DFT results

GGA-PBEsol run on Mg3RhSn(021) surface (Cmcm) finished: surface energy = 0.99 J/m2
r²SCANh run on BCu2InS4 (I-4) finished: calculated least direct gap = 2.35 eV, density = 4.53 g/cm³, energy above competing phases = 26 meV/atom
r²SCANh run on IPb2Sb (R-3m) finished: calculated least direct gap = 0.49 eV, density = 7.57 g/cm³, energy above competing phases = -20 meV/atom
RPBE run on GaMn2Zn(111) surface (P4/mmm) finished: adsorption energy of N by RPBE = -0.07 eV
r²SCAN+rVV10 run on rock-salt YS (Fm-3m), (100) surface finished: work function = 2.32 eV
r2SCAN meta-GGA run on BeCu2GeS4 (I-4) finished: bulk modulus = 89 GPa
RPBE run on MgNa2Sn(0001) surface (P6_3/mmc) finished: adsorption energy of whole N2 in RPBE = -0.07 eV
r2SCAN meta-GGA run on Ge2PPd8 (C2/m) finished: net magnetic moment = 0.00 μB/atom
r2SCAN meta-GGA run on CoFe9Mn3(01-2) surface (P1) finished: surface energy = 2.38 J/m2
r2SCAN meta-GGA run on cubic spinel CdIn2O4 finished: bulk modulus = 147 GPa
r2SCAN meta-GGA run on Rb24Pb7MnF48 (P-1) finished: net magnetic moment = 0.00 μB/atom
r²SCAN+rVV10 run on Rb2S2SeSi (C2/m) finished: volume = 30.5 Å³/atom
r2SCAN meta-GGA run on CaMgNi4 (F-43m), (110) surface finished: surface energy = 1.52 J/m2
r2SCAN meta-GGA run on NiAs-type MgTe (P63/mmc), temperature: 300, carriers: electrons, doping: 19 finished: mobility of electrons at 300 K by AMSET along the second-best axis = 89 cm²/(V s), share of polar phonons in the pure crystal's scattering of electrons at 300 K = 100 %, rate at which polar phonons scatter electrons in the pure crystal at 300 K = 57.9 per ps, mobility with 10¹⁹ electrons per cm³ at 300 K by AMSET = 172 cm²/(V s), conductivity with 10¹⁹ electrons per cm³ at 300 K by AMSET = 275 S/cm, peak power factor with electrons at 300 K by AMSET along the best axis = 19.3 μW/(cm K²)
r2SCAN meta-GGA run on RhRu5 (Cm) finished: shear modulus = 191 GPa, Young's modulus = 480 GPa
HSE06 hybrid DFT run on Ag3SmTe3 (R-3) (remark: 4f levels left out) finished: calculated band gap = 1.71 eV